DFT results

NiCuTm2O6 (space group R3)
functional: r2SCAN meta-GGA
remark: 4f moments left out
maximum on-site magnetic moment: 0.75 μ_B
net magnetization: 0.11 T
magnitude of the spin polarisation P at the Fermi energy: 100 %

Ga2Ba3N4 (space group Pnna)
functional: r2SCAN meta-GGA
remark: without LO-TO splitting
highest optical phonon frequency at Γ: 611 1/cm